Calculated properties

- Zr2Ir2SnAl (space group P-6m2): PET-OMAD-S (machine-learned potential) formation energy per atom -0.70 eV atom⁻¹
- CeNi (space group Pm-3m): MACE-MPA-0 (machine-learned potential) formation energy per atom -0.22 eV atom⁻¹ [lab value: CeNi (CrB type, Cmcm): formation enthalpy -60.6 kJ/mol]
- Sc6Bi2SbS3 (space group #12): HSE06 (remark: doubtful: it includes the strain energy of another functional's geometry) formation energy per atom -1.42 eV atom⁻¹
- LaPt2Ge2 (space group #139): HSE06 (remark: doubtful: it includes the strain energy of another functional's geometry) formation energy per atom -1.01 eV atom⁻¹
- MoMn2Al5 (space group #139): HSE06 (remark: doubtful) formation energy per atom -0.16 eV atom⁻¹
- La2Y4Li5Cd (space group #139): r2SCAN formation energy per atom 0.02 eV atom⁻¹
- PbIn2O4 (space group #227): r2SCAN+D3(BJ) (remark: doubtful: it includes the strain energy of another functional's geometry) formation energy per atom -1.69 eV atom⁻¹
- Ti2WRu3Si3 (space group #38): PBEsol formation energy per atom -0.68 eV atom⁻¹
- SrPdSn3 (space group #107): PBEsol formation energy per atom -0.63 eV atom⁻¹
- Zr3TaSe8 (space group #164): MS-B86bl (remark: doubtful: it includes the strain energy of another functional's geometry) formation energy per atom -1.15 eV atom⁻¹
- In2AlSe4 (space group #113): MS-PBEl formation energy per atom -0.53 eV atom⁻¹
- Ti6TaAl5 (space group #65): r2SCAN formation energy per atom -0.36 eV atom⁻¹